Compound & Space group & Case & Theory & Result \\
\hline
N₂PV₆ & P312 & - & GGA-PBE & cell volume per atom 12 Å3/atom \\
quartz-type GaO₄P & - & +2.4% isotropic strain within the (0001) plane & LDA & average electron effective mass 0.55 m_0 \\